Task: estimate the RPBE//rev-vdW-DF2 result for N2O adsorbed on Ru(0001) precovered with 1.3 hfac per nm² (1.59 nm² cell, hfac: hexafluoroacetylacetonate) (remark: the same calculation in rev-vdW-DF2 missed its lab check on clean surfaces; an adsorbed state may be short-lived; the clean surface's cell may differ in width).
Answer: change in adsorption energy from the clean surface (positive if weaker) 0.10 eV

Task: estimate the RPBE//rev-vdW-DF2 result for O-precovered Mo(110) (10.7 O per nm²) with adsorbed H₂ (surface cell area 1.12 nm²) (remark: the same calculation in rev-vdW-DF2 missed its lab check on clean surfaces; it may split as it lands; the layer has a lower arrangement that the search missed).
Answer: change in adsorption energy from the clean surface (positive if weaker) 0.22 eV